Calculated properties

Rh2O3 (rhodium(III) oxide) [No. 167], (10-10) plane strained biaxially by +1.5%, remaining dimensions unchanged
functional: GGA-PBEsol
mean distance to the nearest neighbour: 2.053 Å
shortest distance from O to its first shell of neighbours: 2.052 Å
longest distance from O to its first shell of neighbours: 2.089 Å